DFT results

W(NtBu)2(NMe2)2 adsorbed on bare β-Ga2O3(010), molecularly adsorbed at 0.49 per nm²; r²SCAN+rVV10 (remark: the surface is metastable, as it has a lower form); d_min(W_ads-O_surf): 2.13 Å; d_min(N_ads-Ga_surf): 1.97 Å; largest Δd(W-N) on adsorption: 0.247 Å; largest Δd(C-N) on adsorption: 0.057 Å; largest Δd(C-H) on adsorption: -0.011 Å
interstitial H in amorphous In-Y-O with an In/Y atomic ratio of 5/1, mean value over the sites; HSE06 (relaxed in HSE06) (remark: a learned potential made the glass; not checked against measurements); Ea,min (single proton hop to another O, q = +1): 0.68 eV